Calculated properties

| compound | system | theory | net spin on all the Ge atoms [electrons] | net spin on all the Mo atoms [electrons] | net spin on all the O atoms [electrons] |
|---|---|---|---|---|---|
| argutite (GeO2) | Mo substituting for Ge (Mo(Ge)), charge +1, spin 1/2, about D2h symmetry | DD-PBE0 on HSE06 geometries | 0.05 | 0.82 | 0.12 |